Simulation summary

Within r2SCAN meta-GGA, In at the Rh/α-Al2O3 coincidence phase boundary, (111) plane of Rh against the Al-terminated (0001) plane of α-Al2O3 (most stable site, one solute atom per 0.75 nm², matched at 3:1 surface cells, rotated by 30°, Al2O3 strained by -2.2% and -2.2%) (remark: an idealized interface, with no sites tried inside the Al2O3; a lower structure may exist; a lower, rearranged form isn't counted; the host has moments that may be an artifact) is found to have a shortest In-Rh distance from the solute of 2.73 Å, a Bader charge of the In solute of 0.85 e and a Voronoi volume of the In solute of 14.6 Å³.